First-principles data

Calculations on a Sn(As) center (site 4 of 5) in Al7P2As5 [R3m] (on 1 of 15 sublattice sites) with PET-OMat-S (machine-learned potential) yield a substitutional energy of 2.4 eV.

With r2SCAN+rVV10, we obtain for a Rb dopant on a K site in Sn$_{2}$Au$_{4}$K [I4/mcm] (1/4 substitution) (remark: doubtful: it includes the strain energy of another functional's geometry) a substitutional energy of 0.1 eV.